Calculated properties

At the HSE06 level, the (110) Al2NiTa surface (P4/mmm) (4.0 Å slab) shows a calculated bandgap energy of 0.0 eV.